* (100) N1 Ni2 Zr4 surface (#227), ISPIN = 1: PBEsol surface energy 2.25 J m⁻²
* (001) Ca1 Co2 Si2 surface (#139), ISPIN = 1: r2SCAN+rVV10 surface energy 1.62 J m⁻²
* DyGaO3 (Pnma), (121) surface: r2SCAN surface energy 1.46 J m⁻²
* (001) Ga1 Ge2 Mg6 surface (#71): r2SCAN surface energy 0.81 J m⁻²